According to DFT (r2SCAN), a Zn atom (bonded to 4 O at 1.94 to 2.05 Å) in amorphous InGaZnO4 (cooled at 3 K/ps) (defect-free, quenched sample 8) (remark: such values missed their lab check; a learned potential made the glass) has a ⁶⁷Zn quadrupole coupling C_Q (eQV_zz/h) of 18.8 MHz and an asymmetry parameter η of the electric field gradient tensor of 0.58.